* C$_{16}$H$_{16}$Se$_2$ [P2$_1$/c, No. 14]: r²SCAN+rVV10 hole mass (normal to the bc plane) 3.8 m_e, hole mass (along b) 4.3 m_e, hole mass (along c) 13 m_e
* Hf₃Zr₃IrBi₂ [P6̄2m]: r²SCAN plasma frequency 3.34 eV, rms Fermi velocity 4.06 ×10⁵ m/s, resistivity times mean free path 18.6 ×10⁻¹⁶ Ω m², lowest plasma frequency 1.76 eV, highest plasma frequency 5.22 eV, resistivity times mean free path along best axis 7.84 ×10⁻¹⁶ Ω m²